With a collision-limit estimate on r²SCAN-D4//PBE0-D3(BJ), we obtain for the gas-phase reaction SiCl3I → SiCl2I + Cl (remark: not checked against measurements) an upper limit of log10 k∞ (k∞ in s⁻¹) at 200 °C of -29.4, an upper limit of log10 k∞ (k∞ in s⁻¹) at 300 °C of -21.2 and an upper limit of log10 k∞ (k∞ in s⁻¹) at 400 °C of -15.5.

With r²SCAN+rVV10, we obtain for a free-standing rutile (P42/mnm) GeO$_{2}$(100) slab with 4 cation layers (unpassivated) (remark: the same calculation in HSE06 missed its lab check; the k-mesh can miss a band edge) a mean bulk-based ionization potential (IP) of the top and bottom surfaces of 8.59 eV.

Calculations on the elementary step SiHI$_{3}$* → SiHI$_{2}$* + I* over the silicon-terminated (021) facet of C49-phase TiSi$_{2}$ (axis convention a < c < b) with harmonic transition-state theory on rev-vdW-DF2 (remark: this method missed its lab check on barriers; the surface itself rearranges; the saddle is mainly another motion than the bond's breaking) yield a log10 of the backward rate constant in site⁻¹ s⁻¹ at 300 °C and unit coverages of -3.6.

Calculations on the gas-phase dissociative ionization e⁻ + SeH(tBu) → SeH + tBu⁺ + 2 e⁻ with r²SCAN-D4//ωB97X-D3(BJ) (remark: not checked against measurements) yield a thermochemical reaction threshold ΔE(0 K) of 9.07 eV.

With PBE0-D3(BJ), we obtain for the gas-phase reaction MoOCl3 + H2 → Mo(O)HCl2 + HCl (remark: not checked against measurements) a one-step activation enthalpy at 298 K relative to the separated reactants of 91.9 kJ/mol and an activation entropy ΔS‡ at 298 K and 1 bar, elementary step, referenced to the isolated reactants of -117 J/(mol K).

With r2SCAN, we obtain for an O atom (bonded to 1 In, 1 Ga and 2 Zn; 2.49 Å from the defect) at interstitial H (charge +1; as a hydroxyl; nearest metals Ga at 2.4 Å, Zn at 2.5 Å, Zn at 2.7 Å, Zn at 2.8 Å and Ga at 3.0 Å) in glassy InGaZnO$_{4}$ (remark: such values missed their lab check; a learned potential made the glass) a ¹⁷O NMR quadrupolar coupling parameter C_Q of -3.03 MHz and a quadrupolar asymmetry parameter η$_{Q}$ of 0.81.

Calculations on the gas-phase ion-pair formation e⁻ + Si(OH)(OEt)3 → Si(OEt)3⁺ + OH⁻ + e⁻ with r²SCAN-D4//ωB97X-D3(BJ) (remark: not checked against measurements) yield a thermochemical reaction threshold ΔE(0 K) of 9.92 eV.

With HSE06 on r²SCAN geometries, we obtain for an O atom (bonded to 3 In and 1 Zn at 1.97 to 2.27 Å) in amorphous In-Ga-Zn oxide (In:Ga:Zn = 2:1:1) (defect-free, quenched sample 5) (remark: such values missed their lab check; a learned potential made the glass) a ¹⁷O NMR quadrupolar coupling parameter C_Q of -2.43 MHz.